SevenNet-0+D3(BJ) (machine-learned potential) gives LaScO₃ in P6₃/mmc an E_f of -3.6 eV per atom.

DFT (LDA) predicts that MgZr₃As in Pm3̄m has an E_f of 0.0 eV per atom.